DFT-r2SCAN predicts that ScMnRhPt in F-43m has a mean atoms-in-molecules (AIM) charge on Sc of 1.65 e, a mean atoms-in-molecules (AIM) charge on Mn of 0.82 e, a mean atoms-in-molecules (AIM) charge on Rh of -0.94 e and a mean atoms-in-molecules (AIM) charge on Pt of -1.52 e.

DFT-r2SCAN gives Li<sub>2</sub>HgInF<sub>8</sub> in I-4m2 a ΔH<sub>f</sub> of -2.39 eV/atom.

r2SCAN+rVV10 predicts that K<sub>2</sub>CrNpSe<sub>4</sub> in P2/m has a bulk resistivity times mean free path along the axis where the product is largest of 364 ×10⁻¹⁶ Ω m² and a charge-current spin polarization P<sub>j</sub> of 100 %.

DFT-r2SCAN predicts that Zr<sub>2</sub>RhIrGe<sub>2</sub> in Pmc2<sub>1</sub> has an average volume of zirconium atoms by Bader partitioning of 13.8 Å³, an average volume of rhodium atoms by Bader partitioning of 18.7 Å³, an average volume of iridium atoms by Bader partitioning of 21.4 Å³ and an average volume of germanium atoms by Bader partitioning of 16.3 Å³.